Computed values

PBEsol gives a neutral v_{Ni} center (next to 1 Co, 3 Mn and 8 Ni) in MnCoNi6 (C2/m) (32-atom cell) an average DOS within approximately ±0.4 eV of the Fermi level of 1.333 states/eV per atom, a near-EF spin polarization of -37.94 %, a net spin magnetic moment per cell of 33.66 μB and a maximum local spin moment of 3.205 μB. PBEsol predicts that the (001) surface of HfTi5In6 (Immm) (12.6 Å film) has an average DOS within approximately ±0.2 eV of the Fermi level of 0.983 states/eV per atom. r2SCAN+D3(BJ)-ATM gives the (110) surface of Sn2OFBr (Cmme) (5.1 Å film) an E_surf of 0.23 J m-2. PET-MAD-S 1.6 (machine-learned potential) gives a BaZn2(110) slab (Imma) (10.5 Å film) an E_surf of 0.60 J m-2. r²SCAN predicts that a Si_{Ga} center in Hf3Co3Ga (Cmcm) (1 in 6) has an energy of substitution of -0.48 eV. HSE03 predicts that a nanosheet of HfPtS3Se (Pm) (1 layer) has a computed energy band gap of 1.44 eV. r2SCAN+rVV10 predicts that RbKAg2Te2 (P-3m1) has a computed maximum bandgap in the neighbourhood of the Fermi energy of 0.952 eV and a computed energy gap between occupied and unoccupied states of 0.952 eV. r²SCAN predicts that BeCdSn2As4 (I-4) has a mean atomic volume of 25.1 Å³ per atom. r²SCAN predicts that Rb2AgRhCl6 (P-3m1) has a computed Eg (direct) of 1.750 eV. OFR2 predicts that VIr4Ga3 (C2/m) has an average DOS within approximately ±0.4 eV of the Fermi level of 0.427 states/eV per atom, a near-EF spin polarization of 30.15 % and a maximum local spin moment of 0.257 μB. HSE12s+SOC gives a Ba2CaMoO6(010) slab (C2/m) (8.8 Å film) a computed Eg (direct) of 3.393 eV. r²SCAN predicts that Hf3ZrTi2S4Se8 (P1) (remark: doubtful: the cell may not be fully relaxed) has an effective mass of electrons of 0.59 m_e.